DFT results

We ran r²SCAN on the Σ31 (651)[-111] symmetric tilt grain boundary in bcc Nb (remark: may depend on the cell's size) and found that its largest interstitial void radius, measured to the nearest nucleus is 2.03 Å.